Computed values

Q: What does r2SCAN+rVV10 give for aniline adsorbed on bare NiSi(010), in the setting Pnma, whose b is the shortest axis (associative (non-dissociative) adsorption at 0.89 nm⁻²) (remark: not checked against measurements; the thin slab distorts; the surface is metastable, as it has a lower form)?
A: The energy of adsorption, negative when adsorption is favorable is -2.29 eV.

Q: What does r2SCAN+rVV10 give for an Al(111) substrate with a pseudomorphic Os coating (remark: this method missed its lab check on wetting)?
A: The ΔE per atom for adding monolayer 1 from unstrained bulk metal (< 0 for wetting) is 0.84 eV, the incremental formation energy per atom of layer 2 vs. unstrained bulk metal is 0.31 eV, the incremental formation energy per atom of layer 3 vs. unstrained bulk metal is -0.16 eV, the energy per unit area to cover the bare substrate with one monolayer taken from the bulk metal is 1.95 J/m², the adsorption energy per atom of the first monolayer, free-atom reference (positive = exothermic) is 7.72 eV and the energy per atom to bury the first monolayer beneath the top substrate layer is -1.19 eV.